Calculated properties

Crystal  Case  Theory  Remark  ΔE_rxn for the ligand-uptake step [eV]
β-ZrF4(-111)  reaction Zr(OCH3)3* + F* + Si(CH3)3(OCH3)(g) → Zr(OCH3)4* + SiF(CH3)3(g) at a top Zr atom (originally bonded to 6 F), 1.80 nm² cell  HSE06-D3(BJ)//r2SCAN+rVV10  not checked against measurements; a state may be metastable  -0.05